{"compound": "SiGe3", "space_group": "P-4m2", "method": "GFN1-xTB (tight binding)", "calculated energy band gap [eV]": 0.20}
{"compound": "TaNbN2", "space_group": "Cm", "system": "neutral Ta vacancy (site 1 of 2), 24-atom cell, from the pure elements", "method": "LAK", "remark": "doubtful: it includes the strain energy of another functional's geometry", "ΔE_f [eV]": 2.90}
{"compound": "ZrVSe2Te2", "space_group": "No. 6", "system": "sheet, thickness 1 layer", "method": "PBE+D3(BJ)", "cleavage energy E_cl [J/m2]": 0.56}
{"compound": "half-Heusler YNiBi", "system": "(110) surface plane, 9.0 Å slab", "method": "PBEsol", "remark": "doubtful: the gap is so narrow that the bands may be crossed or inverted", "calculated lowest direct bandgap [eV]": 0.112}
{"compound": "In3PAsSb", "system": "(100) film, ~9 Å thick ({100} of the parent tetragonal lattice), outermost As replaced by Bi", "method": "HSE06@PBE", "ionization potential (IP) [eV]": 4.52}
{"compound": "TiMoN2", "space_group": "No. 164", "system": "(10-10) surface plane, 9.8 Å slab", "method": "MACE-MPA-0 (machine-learned potential)", "γ_surf [J/m2]": 1.45}
{"compound": "Tl3AsSe3", "space_group": "No. 160", "system": "(11-20) surface plane, 4.9 Å slab", "method": "WC", "remark": "doubtful: it includes the strain energy of another functional's geometry", "γ_surf [J/m2]": 0.27}
{"compound": "CuInO2", "space_group": "No. 156", "system": "(11-20) surface plane, 7.0 Å slab", "method": "PBEsol", "ionization potential (IP) [eV]": 4.68}
{"compound": "IrPtO4", "space_group": "No. 113", "system": "(100) surface plane, 6.9 Å slab", "method": "PBE", "mean nearest-neighbor separation [Å]": 1.965, "film thickness t from the outermost nuclear positions [Å]": 6.715, "minimum distance between any two atoms [Å]": 1.929}
{"compound": "CaMg3H8", "space_group": "No. 71", "system": "Au-on-Mg substitution (site 1 of 2), site fraction 1/6", "method": "r2SCAN", "lattice parameter a [Å]": 6.207, "b-axis lattice constant [Å]": 6.464, "cell parameter along the c axis [Å]": 6.915, "average bond length at the dopant site (6 nearest neighbors) [Å]": 1.914, "change in cell volume per atom [%]": 2.244}
{"compound": "ZnSiSe3", "space_group": "No. 161", "method": "LDA", "remark": "doubtful: it includes the strain energy of another functional's geometry", "enthalpy of formation [eV atom⁻¹]": -0.29}
{"compound": "Zn3SeS2", "space_group": "No. 44", "method": "r2SCAN", "enthalpy of formation [eV atom⁻¹]": -0.93}
{"compound": "CoZnTe2", "space_group": "No. 164", "system": "(10-10) surface plane, 7.3 Å slab", "method": "PBEsol", "mean nearest-neighbor separation [Å]": 2.580, "film thickness t from the outermost nuclear positions [Å]": 6.028, "minimum distance between any two atoms [Å]": 2.523}
{"compound": "scheelite-type SrMoO4", "space_group": "No. 88", "system": "(001) surface plane, 12.2 Å slab", "method": "PBE0@PBE", "calculated energy band gap [eV]": 6.21}
{"compound": "IrCoSi4", "space_group": "R-3m", "system": "(11-20) surface, 5.8 Å film", "method": "PBE", "density of states N(E) averaged over approximately E_F ± 0.2 eV [states/eV per atom]": 0.529}
{"compound": "Y3InP3N", "space_group": "No. 123", "method": "r2SCAN", "volume per atom [Å3/atom]": 20.8}
{"compound": "ZnO", "space_group": "No. 216", "system": "(110) surface plane, 11.3 Å slab", "method": "r2SCAN", "mean nearest-neighbor separation [Å]": 1.934, "film thickness t from the outermost nuclear positions [Å]": 9.675, "minimum distance between any two atoms [Å]": 1.857}
{"compound": "GeSiCSn", "space_group": "Pm", "method": "PBE", "density of states N(E) averaged over approximately E_F ± 0.4 eV [states/eV per atom]": 0.105}
{"compound": "Hf3S5Te", "system": "sheet", "method": "LDA", "remark": "doubtful", "E_vac − E_CBM [eV]": 5.18}
{"compound": "CoNi3", "space_group": "I4/mmm", "system": "neutral Ni vacancy (site 2 of 2), 32-atom cell, Ni-rich", "method": "PBEsol", "ΔE_f [eV]": 1.86}
{"compound": "ZrTiSi4", "space_group": "Pm", "method": "LDA", "density of states N(E) averaged over approximately E_F ± 0.4 eV [states/eV per atom]": 0.298}
{"compound": "monoclinic Ga2O3", "system": "(100) surface plane, 11.9 Å slab", "method": "HSE06@PBE", "calculated energy band gap [eV]": 3.95, "lab value": "bulk Ga2O3 (β, C2/m): optical gap = 4.7 eV (single crystal, (100) face, UV transmission)"}
{"compound": "Nb2WCN2", "space_group": "No. 156", "system": "(11-20) surface plane, 8.8 Å slab", "method": "MACE-MPA-0 (machine-learned potential)", "γ_surf [J/m2]": 2.27}
{"compound": "InN", "space_group": "F-43m", "method": "r2SCAN", "isotropic aggregate V_P [km/s]": 5.570, "shear sound speed (polycrystalline) [km/s]": 2.822, "θ_D^el [K]": 376.7, "lab value": "InN (P63mc): Debye temperature = 660 K (calorimetric, fit over narrow temperature range, heat capacity Debye fit)"}